First-principles data

* dimer-reconstructed Si(100)-(2×1) surface with each dimer atom capped by one H, etch step (*Si)SiCl3 + Cl(g) → *Si• + SiCl4(g) (Cl• breaking the last Si-Si back bond; once the site has reacted with 2 HCl), 1.18 nm² cell: r²SCAN+rVV10 (remark: without the halogen atom's spin-orbit coupling) ΔZPE_ads (before reaction) 0.01 eV
* the reaction AlH2(Me-amd)* → AlH2* + Me-amd* on Al/Co-terminated CoAl(110), Me-amd: N,N'-dimethylacetamidinate: harmonic transition-state theory on RPBE//rev-vdW-DF2 (remark: the path may rise further; a much lower path may exist; only an estimate, as no saddle converged) log10 of the probability of reaction per surface impingement from the gas at 300 °C -2.8
* In at the coherent interface of Cu(111) with two sheets of h-BN, substituting on the most compressed Cu site, one solute atom per 0.66 nm², matched at 1:1 surface cells, rotated by 0°, BN strained by 0.7% and 0.7%: r²SCAN+rVV10 (remark: not checked against measurements; an idealized interface, with no sites tried inside the BN) segregation energy relative to a substitutional site in bulk Cu (negative = favorable segregation) 0.10 eV
* Si-Ge bond breaking by F⁻(aq) in SiGe modeled as a Si(GeH3)(OH)2-GeH3 cluster, 1 further explicit water, etchant at 1 mol/L, associative path: ωB97M-V/C-PCM//B3LYP-D4 (remark: this method missed its lab check; the change with temperature is unreliable; with so few waters the barrier may be far off; ωB97M-V's barriers for Ge and SiGe are far above those from measured etch rates) log10(k_Eyring/s⁻¹) per bond at 80 °C with 1 mol/L etchant 9.2